{"formula": "hexagonal vanadium tantalum molybdenum sulfide V₂TaMoS₈", "sg": "#187", "xc": "PBEsol", "mean density of states in a window of roughly ±0.4 eV centred on EF [states/eV per atom]": 0.419, "spin polarisation in the vicinity of the Fermi level [%]": -15.82, "maximum local spin moment [μ_B]": 0.933}
{"formula": "tetragonal Ga₅NSb₄", "sg": "#123", "xc": "PET-OMAD-S (machine-learned potential)", "remark": "without LO-TO splitting", "highest phonon wavenumber at q = 0 (without LO–TO splitting) [cm^-1]": 646}